Simulation summary

With r2SCAN+rVV10, we obtain for HfCl4 adsorbed on a full inhibitor layer of bis(dimethylamino)dimethylsilane (bound by SiMe2(NMe2)2 → SiC6H17N2* + ½ H2; 1.9 per nm²), less one molecule per cell, on clean ruthenium (0001) surface (1.57 nm² of surface per supercell) a shortest distance from the molecule's Cl to the surface's Ru of 2.51 angstrom, a shortest distance from the molecule's Hf to the surface's Ru of 2.50 angstrom, a vertical position of the precursor's Hf atom relative to the topmost non-hydrogen atom of the unperturbed layer, positive above of -2.4 angstrom and a total Bader charge of the adsorbed molecule of -0.57 e.